1. BaWTeO5F2 [P21/c], Cl-for-O substitution (Cl_{O}), 4e Wyckoff site, (x, y, z) = (0.27, 0.74, 0.77): r2SCAN with HSE06 band edges emission width at 300 K (hole capture at charge 0) 0.66 eV
2. VFe4AlSi2 (0001) surface [R-3m], a half layer of Fe termination above Al, from the bulk band edges: r2SCAN ionization potential 4.46 eV
3. sulvanite-type Cu3TaS4 [P-43m], self-trapped hole: r2SCAN (remark: no self-trapped carrier was found) trapping energy 0.00 eV
4. Mg3Se2S [Cc], Li-for-Mg substitution (Li_{Mg}), 4a position with (x, y, z) = (0.02, 0.42, 0.01): r2SCAN+rVV10 with HSE06 band edges (remark: further charges may be stable) transition level above valence band (0/-1) 1.33 eV, transition level below conduction band (0/-1) 2.52 eV
5. alpha-quartz GeO2 [P3121], S-for-O substitution (S_{O}): r2SCAN with HSE06 band edges (remark: further charges may be stable) emission width at 300 K (electron capture at charge +1) 0.61 eV
6. alpha-SnO, H interstitial (H_{i}): HSE06 transition level above valence band (+1/0) 0.30 eV, transition level below conduction band (+1/0) 0.01 eV
7. Nb2GaC MAX phase (10-10) surface, a half layer of C termination above Nb2Ga: r2SCAN surface energy 2.53 J/m²
8. Y3GaS6 [Cmc21], Zr-for-Y substitution (Zr_{Y}), Wyckoff position 4a at (0, 0.1, 0), chemical potentials most favourable to the defect: r2SCAN with HSE06 band edges formation energy with Fermi level in mid gap 0.05 eV